First-principles data

Calculations on InVF6 in #163 with r2SCAN+U yield a shear modulus of 30.2 GPa, a Young's modulus of 72.4 GPa, a Poisson ratio of 0.20, a density of 4.42 g/cm³, a hydrostatic bulk modulus of 37.4 GPa and a universal anisotropy index of 1.5.
With DFT-r2SCAN, we obtain for ZrCuAu in #187 a shear modulus of 46.6 GPa, a Young's modulus of 126 GPa, a Poisson ratio of 0.35, a density of 11.5 g/cm³, a hydrostatic bulk modulus of 137 GPa and a universal anisotropy index of 0.16.
With DFT-r2SCAN, we obtain for MgIr2Al in #225 a shear modulus of 121 GPa, a Young's modulus of 304 GPa, a Poisson ratio of 0.26, a density of 13 g/cm³, a hydrostatic bulk modulus of 208 GPa and a universal anisotropy index of 0.02.
With r2SCAN+rVV10, we obtain for Sr3OTe2 in C2/c a shear modulus of 21.3 GPa, a Young's modulus of 54.1 GPa, a Poisson ratio of 0.27, a density of 4.69 g/cm³, a hydrostatic bulk modulus of 38.8 GPa and a universal anisotropy index of 0.32.
With DFT-r2SCAN, we obtain for Ca2Zn3In in #8 a shear modulus of 30.2 GPa, a Young's modulus of 75.2 GPa, a Poisson ratio of 0.24, a density of 4.86 g/cm³, a hydrostatic bulk modulus of 48.7 GPa and a universal anisotropy index of 0.40.
With DFT-r2SCAN, we obtain for Tm4Ni13C4 in #65 a shear modulus of 74.1 GPa, a Young's modulus of 195 GPa, a Poisson ratio of 0.32, a density of 9.50 g/cm³, a hydrostatic bulk modulus of 178 GPa and a universal anisotropy index of 0.20.
With DFT-r2SCAN, we obtain for Tb3InS6 in #58 a shear modulus of 42.2 GPa, a Young's modulus of 109 GPa, a Poisson ratio of 0.29, a density of 6.05 g/cm³, a hydrostatic bulk modulus of 86.7 GPa and a universal anisotropy index of 0.10.
Calculations on Ca3PtN in #62 with DFT-r2SCAN yield a shear modulus of 31.3 GPa, a Young's modulus of 80.8 GPa, a Poisson ratio of 0.29, a density of 5.15 g/cm³, a hydrostatic bulk modulus of 64.6 GPa and a universal anisotropy index of 0.13.
With DFT-r2SCAN, we obtain for Ca3Zn9Al2 in #71 a shear modulus of 34.1 GPa, a Young's modulus of 86.7 GPa, a Poisson ratio of 0.27, a density of 4.95 g/cm³, a hydrostatic bulk modulus of 62.4 GPa and a universal anisotropy index of 1.5.
With r2SCAN+rVV10, we obtain for BaAu2GeSe2S2 in #5 a shear modulus of 11.8 GPa, a Young's modulus of 31.9 GPa, a Poisson ratio of 0.35, a density of 6.58 g/cm³, a hydrostatic bulk modulus of 33.8 GPa and a universal anisotropy index of 1.7.
Calculations on BaZr4(PO4)6 in #148 with DFT-r2SCAN yield a shear modulus of 45.9 GPa, a Young's modulus of 110 GPa, a Poisson ratio of 0.20, a density of 3.40 g/cm³, a hydrostatic bulk modulus of 55.3 GPa and a universal anisotropy index of 1.1.
With DFT-r2SCAN, we obtain for LaRhAg2 in #139 a shear modulus of 28.8 GPa, a Young's modulus of 78.6 GPa, a Poisson ratio of 0.36, a density of 9.54 g/cm³, a hydrostatic bulk modulus of 94.7 GPa and a universal anisotropy index of 3.2.